Ga3InN4 (P3m1), neutral Vac_Ga defect (site 1 of 6), 48-atom supercell by HLE16 => net spin moment of the cell 3 μB, largest spin moment on one atom 0.638 μB
åkermanite-type CuSr2Si2O7, N_O defect (site 1 of 3), 7.14% N substitution by LDA+U => net spin moment of the cell 3 μB, largest spin moment on one atom 0.704 μB
NiCsC2N2Cl (I4/mmm), neutral Vac_Cs defect, 28-atom supercell by HSE06 => net spin moment of the cell 3 μB, largest spin moment on one atom 1.605 μB
CuBaAsS4 (I-4), neutral Vac_As defect, 28-atom supercell by LDA (remark: doubtful: the moment doesn't fit the electron count, so bands are partly filled on this k-mesh) => net spin moment of the cell 0.580 μB, largest spin moment on one atom 0.120 μB
BaTa2As2O11 (R-3m), Ge substituting for As, 25% Ge by r2SCAN => net spin moment of the cell 1 μB
CdI2 (P-3m1), In_Cd defect (site 3 of 3), on 1 of 12 sublattice sites by rev-vdW-DF2 (remark: doubtful: the moment doesn't fit the electron count, so bands are partly filled on this k-mesh) => net spin moment of the cell 0.563 μB, largest spin moment on one atom 0.155 μB
La2HfO5 (Cmcm), neutral H interstitial, 48-atom cell by r²SCAN+D3(BJ) => net spin moment of the cell 1 μB, largest spin moment on one atom 0.043 μB
TiTl3OF5 (P1), Nb_Ti defect, on 1 of 4 sublattice sites by r²SCAN+rVV10 => net spin moment of the cell 1 μB, largest spin moment on one atom 0.478 μB
TiHf3O8 (P-43m), F_O defect (3-fold site), on 1 of 16 sublattice sites by PBEsol => net spin moment of the cell 1 μB, largest spin moment on one atom 0.340 μB
CsB2TaO6 (Pmn21), Hf substituting for Ta, 1 in 4 by BEEF-vdW => net spin moment of the cell 1 μB, largest spin moment on one atom 0.583 μB
Ca2MgS3 (P-3m1), Li substituting for Mg, 1 in 4 by DD-r²SCANH (remark: doubtful) => net spin moment of the cell 0.500 μB, largest spin moment on one atom 0.037 μB
CdKCO3F (P-6c2), N_O defect, on 1 of 18 sublattice sites by r²SCAN+rVV10 => net spin moment of the cell 1 μB, largest spin moment on one atom 0.400 μB